InGaZnO4 (P2/m), Si on Ga's site next to Zn on Ga's site, Ga and Zn ordered in rows, charge +1, spin 1/2, about C1 symmetry, nucleus: Zn with 5 O at 1.95 to 2.17 Å, part of the defect, 2.15 Å from the atom with the most spin | HSE06 (remark: the isotropic part lacks core polarization) | isotropic part of the zinc-67 hyperfine coupling -9.70 MHz | Zn-67 anisotropic HFCC A<sub>dip</sub> (A∥ = A<sub>iso</sub> + 2A_dip) 0.25 MHz
OZn, point defect v<sub>Zn</sub>, charge 0, spin 1, about Cs symmetry, nucleus: Zn with 4 O at 1.94 to 2.00 Å, 2.0 Å from the atom with the most spin, mean of 2 alike, the lower in isotropic coupling's size of 2 such | DD-PBE0 on HSE06 geometries (remark: the isotropic part lacks core polarization) | isotropic part of the zinc-67 hyperfine coupling -8.91 MHz | Zn-67 anisotropic HFCC A<sub>dip</sub> (A∥ = A<sub>iso</sub> + 2A_dip) -0.84 MHz